First-principles data

Q: What does r2SCAN+rVV10 give for one Ga atom on free-standing monolayer 1H-MoS2 with a 21.8° tilt boundary of pentagons and heptagons, with S-S bonds (where it lands) (remark: the spin state depends on the k-mesh)?
A: The m_Hirshfeld(Ga) is 0.00 μ_B and the N↑ − N↓ is 3 μ_B.